formula  space group  case  theory  remark  result
shorted capacitor of polar (Pca21) Hf0.5Zr0.5O2 (001) on Ti-ended TiN(111) and under Pd(111)  -  8 cation planes thick, ordered alloy, rock-salt TiN and fcc Pd strained to fit the film, abrupt single-domain model, polarization counted from cubic fluorite, at the top electrode  spin-polarized r²SCAN+rVV10 on geometries relaxed without spin  the same calculation in r2SCAN+rVV10 missed its lab check; the top electrode is strained by up to 5.4%; includes any change in the interface's bonding  switching-induced shift of the electron injection barrier (P away from minus toward the electrode) -1.30 eV
the gas-phase dissociative ionization e⁻ + Zr(NCO)(NMe2)3 → Zr(NMe2)3 + NCO⁺ + 2 e⁻  -  -  B2GP-PLYP-D3(BJ)//ωB97X-D3(BJ)  not checked against measurements  thermochemical threshold at 0 K 17.37 eV
Si vacancy near the SiO2/SiC (4H) interface on the polar faces, structure model 4  -  1.3 Å into the 4H-SiC from interface 2, the C face, (000-1), of 4H-SiC against SiO2, at a site bonded to 4 C, Fermi level at the VBM of 4H-SiC, against Si  HISS  one site in one model; not checked against measurements  E_form(q = -3) 15.45 eV; E_form(q = -4) 20.45 eV
InN (P63mc) with C on 2.78% of the In sites (8.9×10²⁰ cm⁻³)  -  periodic array of neutral dopants, at the undoped r2SCAN lattice, site symmetry m, no spin-orbit coupling  LAK on r²SCAN geometries  not checked against measurements  εF − εc for rigid undoped-host bands at matched electron concentration 1.516 eV; Fermi-level density of states N(EF) for the same number of electrons in rigid host bands 1.6e+21 per eV per cm³
intermediate in the gas-phase exchange of ligands between Ir(CH3)F5 and Al(CH3)3 to give Ir(CH3)2F4 and Al(CH3)2F  -  quartet, whose only reacting bonds are the old Ir-F and the new Al-F  ωB97X-D3(BJ)  -  entropy with respect to the infinitely separated reactants (298 K, 1 bar) -128.7 J/(mol K); length of the additional F-Al bond between the two reactants 1.90 Å; Mayer bond order of the additional F–Al bond between the two reactants 0.47; q_Hirshfeld (first reactant fragment) -0.11 e; net spin population on the first reactant fragment 2.03
gallium substituting for tin in a free-standing black-phosphorus-like puckered SnSe monolayer  -  -  rev-vdW-DF2  such values missed their lab check  ε(+1/−1) − Ev 0.35 eV; Ec − ε(+1/−1) 0.66 eV; position of the +1/-1 defect transition level relative to E_vac -4.19 eV
HF-induced splitting of GeH2(SiH3)-SiH3 (SiGe model cluster) at its Ge–Si bond with H3O⁺ as co-reactant under aqueous conditions  -  3 further explicit waters, etchant at 1 mol/L, its parts already together, dissociative path  ωB97M-V/SMD//B3LYP-D4  this method missed its lab check  ΔG of the reactant complex vs. separated reactants (25 °C) 30.6 kJ mol⁻¹; Gibbs energy of the first transition state relative to the separated reactants (Ge-Si breaks and 2 H transfers, 25 °C) 187.1 kJ/mol; G_rel of the intermediate (bond cleaved without replacement, T = 25 °C, isolated reactants as zero) 130.3 kJ mol⁻¹; ΔG of the product complex vs. separated reactants (25 °C) 9.8 kJ mol⁻¹
SiMe4 adsorbed on bare bixbyite In2O3(111)  -  coverage 0.56 per nm², intact  rev-vdW-DF2//r²SCAN+rVV10  not checked against measurements  adsorbate binding energy Eb (more negative = stronger binding) -0.54 eV
OsAl  Pm-3m  Ta migration by the vacancy mechanism, starting from Ta on Os's site and a vacancy of Os, whose lowest pair has Ta moved to Al's site, rich limits set by the pure elements or spontaneous vacancies, ignoring other compounds  optB86b-vdW on r²SCAN geometries  the same calculation in r2SCAN missed its lab check; an upper bound; diffusion in real samples may be far faster  Ea for diffusion, equilibrium cv, Os-rich 3.92 eV; Ea for diffusion, equilibrium cv, Al-rich 3.18 eV
the reaction Al(CH3CH(CH2)CH3)(Me-amd)* → Al(Me-amd)* + CH3CH(CH2)CH3* on Al-terminated Ni2Al3(10-11)  -  Me-amd: N,N'-dimethylacetamidinate  rev-vdW-DF2  -  aluminum-carbon distance in the activated complex (bond being broken) 2.43 Å; ν_imag of the transition state (magnitude, slab frozen) 532 cm^-1; ZPE correction to Ea,fwd -0.06 eV
nitrogen in-diffusion at the Si/Ti-terminated C54-TiSi2(131) surface  -  axes a < b < c, the most weakly bound atom of an adsorbed layer of 5.4 N atoms/nm² (4 per cell), with the others left on the surface, from its most stable site on the surface to that up to 2.15 Å deep  r²SCAN+rVV10 on rescaled rev-vdW-DF2 geometries  not checked against measurements; a lower route may have been missed  overall activation barrier Ea (not ZPE-corrected) 1.10 eV
ZrSiO4  I41/amd  La at the Zr position neighboring an O vacancy (LaZr–VO), charge -2, spin 1/2, about Cs symmetry, nucleus: Zr with 7 O at 2.13 to 2.32 Å, with the most spin  PBEsol on HSE06 geometries  hardly checked against measurements for such a metal; the orbital term is left out, and may be large; the isotropic part lacks core polarization  axial hyperfine parameter b of ⁹¹Zr (defined by A∥ = a + 2b) -17.0 MHz
polar orthorhombic Hf0.5Zr0.5O2(111) thin film (space group Pca2_1) with rhodium (111) top and bottom electrodes shorted together  -  6 cation planes thick, ordered alloy, fcc Rh strained to fit the film, abrupt single-domain model, polarization counted from cubic fluorite, with 1/2 F added for each outermost cation at its top interface, at the bottom electrode  LDA on r²SCAN+rVV10 geometries  the same calculation in r2SCAN+rVV10 missed its lab check; rough, as the potential in the film isn't linear; includes any change in the interface's bonding  switching-induced shift of the electron injection barrier (P away from minus toward the electrode) 0.04 eV
In-Ga-Zn oxide (amorphous, 2:1:1 metal atomic ratio)  -  In atom (bonded to 5 O; 2.61 Å from the defect) at an O vacancy with one H 2.6 Å away (charge -1; as H on metal; the missing O was bonded to 3 In; the metals nearest to the vacant site are In at 1.7 Å, In at 1.8 Å, In at 2.3 Å, In at 3.1 Å and Ga at 3.4 Å)  LAK on r²SCAN geometries  such values missed their lab check, which had only other elements; a learned potential made the glass; it may ionize in a larger cell; metals trap two of the electrons, and in HSE06 such forms are almost never as stable as charge +1  indium-115 quadrupolar coupling C_Q -242 MHz
amorphous Ga-Zn oxide (Ga:Zn = 5:1)  -  O atom (neighbours Ga at 1.87 Å (which has 5 O), Ga at 1.90 Å (3 O), Ga at 1.91 Å (3 O); 2.25 Å from the defect) at an O vacancy with one H 2.8 Å away (charge -1; as H on metal; the missing O was bonded to 3 Ga; the metals nearest to the vacant site are Ga at 1.5 Å, Ga at 1.6 Å, Ga at 2.3 Å, Ga at 2.9 Å and Ga at 3.1 Å)  r²SCAN  not checked against measurements; a learned potential made the glass; metals trap two of the electrons; without the cell's charged background, about 0.2 eV higher per unit of positive charge; with the core hole its sign may differ  initial-state chemical shift of the O 1s binding energy from its mean in the defect-free film -0.49 eV; initial-state ΔBE(O 1s) vs. the same atom without the defect -0.45 eV
α-Al2O3 with a hydroxylated (0001) facet carrying terminal OH at 5.1 nm⁻² and bridged OH at 5.1 nm⁻²  -  Zr atom (in C9H17N2Zr; bonded to 2 N and 5 C, and to O of the surface) of the adsorbed product of the step O-H* + ZrCp(NMe2)3 → O-Zr(C5H5)(NMe2)2* + HNMe2, coverage 0.73 per nm²  PBEsol ΔSCF on r²SCAN+rVV10 geometries  its lab check passed, but had no case like this; its calibration, in a metal, may not carry over; the product may have lower forms; less sure for a transition metal in a compound  Zr 3d5/2 BE (vs. E_vac of the adsorbate-free surface, one-point calibration to experiment) 186.53 eV
In-Ga-Zn oxide (amorphous, 3:1:1 metal atomic ratio)  -  In atom (bonded to 5 O; 3.78 Å from the defect) at interstitial H (charge +1; as a hydroxyl; nearest metals Ga at 2.4 Å, In at 2.6 Å, In at 2.7 Å, Zn at 2.8 Å and In at 3.0 Å)  HSE06 on r²SCAN geometries  such values missed their lab check, which had only other elements; a learned potential made the glass  indium-115 quadrupolar coupling C_Q -344 MHz
NH2/NH-terminated β-Si3N4(0001) (6.0 NH2 nm⁻², 6.0 NH nm⁻²)  -  band of the antisymmetric C-H stretch of CH3 bonded to N (the higher in wavenumber of 2 such; one mode per cell) at the reacting site before the step N-Hf(NH2)(NEtMe)2* + NH3 → N-Hf(NH2)2(NEtMe)* + HNEtMe (earlier: Hf(NEtMe)4 binds at N-H and loses NEtMe as HNEtMe, then NH3 replaces the grafted group's NEtMe with NH2, releasing HNEtMe), 1.5 nm² cell  r²SCAN+rVV10  -  mean length of the bonds involved in the stretch 1.095 Å; Cartesian force constant of the bonded pair projected onto the bond axis 29.2 eV/Å²
reaction MoCpN* → Mo(Cp)* + N* on Mo(110)  -  -  harmonic transition-state theory on rev-vdW-DF2  this method missed its lab check on barriers; an adsorbate's ring lies on the surface, and has nearly left its metal  base-10 logarithm of the per-site reverse rate constant in s⁻¹ at 300 °C and unit coverages 7.3
Ga vacancy near the interface of SiO2 on the polar faces of Al0.25Ga0.75N  -  3.9 Å into the Al0.25Ga0.75N from interface 2, the N face, (000-1), of Al0.25Ga0.75N against SiO2, at a site bonded to 4 N  HSE06  one site in one model; this method missed its lab check  vertical trap level above EV of Al0.25Ga0.75N, charge state 0 → -1 2.16 eV; Franck-Condon relaxation energy in charge state -1 after the vertical transition from 0 0.69 eV; vertical trap level above EV of Al0.25Ga0.75N, charge state -1 → 0 0.87 eV; Franck-Condon relaxation energy in charge state 0 after the vertical transition from -1 0.61 eV; configuration coordinate displacement ΔQ for the 0/-1 transition 5.0 amu^½ Å
monolayer H-MoTe2 on a polar monolayer of α-In2Se3-type Ga2Te3  -  2×2 on √3×√3 cells, rotated by 30°, the polar layer strained to fit, the polar layer's dipole towards H-MoTe2, which lies on its fourfold side  rev-vdW-DF2 with spin-orbit coupling  not checked against measurements; rough, as the gap is nearly or fully closed  valence band offset (H-MoTe2's edge minus the polar layer's) -0.603 eV; valence band edge of H-MoTe2 relative to the vacuum below the polar layer -5.631 eV; conduction band offset (H-MoTe2's edge minus the polar layer's) 0.437 eV; conduction band edge of H-MoTe2 relative to the vacuum below the polar layer -4.616 eV
In-Ga-Zn oxide (amorphous, 2:3:1 metal atomic ratio)  -  O atom (bonded to 2 In and 1 Ga; 3.16 Å from the defect) at an O vacancy holding two H (charge +2; as one H on metal and a hydroxyl; the missing O was bonded to 2 In and 1 Ga; nearest metals Ga at 1.8 Å, In at 2.1 Å, In at 2.5 Å, Ga at 2.9 Å and Zn at 3.1 Å)  LAK on r²SCAN geometries  such values missed their lab check; a learned potential made the glass  ¹⁷O quadrupolar coupling constant C_Q 3.68 MHz
S vacancy near the interface of amorphous HfO2 on one-layer MoS2  -  1.5 Å into the monolayer MoS2 from interface 2, total charge 0, reaction: the S vacancy + H2 → 2 H on its cations  HISS  one path at one site in one model; a lower spin state wasn't relaxed; not checked against measurements  transition-state energy, ETS, with the bare neutral site and H2 in the gas phase as the energy zero 0.57 eV
the gas-phase dissociation WF5(NiPr2) → WF5 + NiPr2  -  -  r²SCAN-D4//ωB97X-D3(BJ)  not checked against measurements  bond strength (BDE, 0 K) 3.17 eV
Ga2O3 in non-crystalline form  -  reaction Ga-O + H2S → Ga-SH + H-O of one molecule with one Ga-O bond, at one 1.85 Å bond picked as typical, with the attacked Ga bonded to 5 O, and the leaving O to 2 Ga at an angle of 126° to the bond  r²SCAN+rVV10  barely checked against measurements; a learned potential made the glass; other bonds change too; probably about 0.2 eV too low, to judge by coupled cluster on molecules; the search is unsure in glasses with a metal; the attacked bond doesn't fully break  transition-state energy relative to the gas-phase molecule and pristine glass 1.92 eV; activation energy relative to the molecule's lowest-energy state next to the bond 0.45 eV
C2H6 adsorbed on hydroxylated wurtzite ZnO(0001) with 5.6 bridging OH per nm²  -  coverage 0.92 per nm², intact  ωB97M-V//r²SCAN+rVV10  not checked against measurements; the slab has an unscreened polarization field  adsorbate binding energy Eb (more negative = stronger binding) -0.35 eV
monoclinic HfO2  -  Sr at the Hf position neighboring H in an interstitial position (Sr_Hf–H_i), charge 0, spin 1/2, about C1 symmetry, nucleus: Sr with 7 O at 2.30 to 2.49 Å and 1 H at 2.75 Å, part of the defect, 2.36 Å from the atom with the most spin  HSE06  this charge is never the stable one; the isotropic part lacks core polarization  ⁸⁷Sr hyperfine principal value A1 (ordered by increasing magnitude) -12.4 MHz; ⁸⁷Sr hyperfine principal value A2 (ordered by magnitude) -12.4 MHz; strontium-87 hyperfine tensor eigenvalue with the largest absolute value -29.3 MHz
CoSi2  Fm-3m  interstitial O, another low site, O next to 2 Si and 2 Co, 1.33 Å from the nearest ideal Si site  RPBE on rescaled r²SCAN geometries  not checked against measurements  site energy relative to the r2SCAN minimum, O surrounded by 2 Si with displaced host Co, ZPE-uncorrected 0.04 eV
gaseous CrCp(CO)2(NO)  -  name: dicarbonyl(cyclopentadienyl)(nitrosyl)chromium  B2GP-PLYP-D3(BJ)//ωB97X-D3(BJ)  not checked against measurements; the double hybrid and the other functionals disagree  vertical ionization potential 9.68 eV; ionization energy (adiabatic) 9.50 eV; adiabatic electron affinity EA_ad -1.13 eV
hydroxylated h-La2O3(0001) with 10.0 OH nm⁻²  -  N atom (in C6H18N3Ti; bonded to 2 C and Ti; accepting an H bond from O; one of 3 alike) of the adsorbed product of the step O-H* + Ti(NMe2)4 → O-Ti(NMe2)3* + HNMe2, coverage 0.83 per nm²  PBEsol ΔSCF on r²SCAN+rVV10 geometries  its lab check passed, but had no case like this; one of several forms of this termination; the surface is metastable, as it has a lower form; the product may have lower forms; a little less sure, as it converged slowly  N 1s BE (vs. E_vac of the adsorbate-free surface, one-point calibration to experiment) 401.40 eV
PtF6 adsorbed on Si-terminated PtSi(011) (axes b < a < c) precovered with 17.7 Pt per nm²  -  1.58 nm² cell  optB88-vdW//rev-vdW-DF2  the same calculation in rev-vdW-DF2 missed its lab check on clean surfaces; an adsorbed state may be short-lived; it may split as it lands  adsorption energy penalty vs. the clean surface (positive = weaker binding) 2.58 eV
TiN(111), with a full layer of O in the places of the next N, and H on one O in three  -  F atom (bonded to Ti of the surface) of reacted ClF3 (split into Cl (on Ti), 2 × F (on Ti) and HF (with H from the slab, with no bond to the surface)), coverage 1.08 per nm²  PBEsol ΔSCF on r²SCAN+rVV10 geometries  not checked against measurements; an idealized termination; other products may be lower  ΔEB(F 1s) + Φ(adsorbate-free surface), relative to the average over 3 F bonded to Cl in gaseous ClF3 -5.79 eV